First-principles data

compound	symmetry	case	theory	volume [Å³ per atom]
CrWB8	Pmn21, #31	at 8 GPa	r2SCAN meta-GGA	8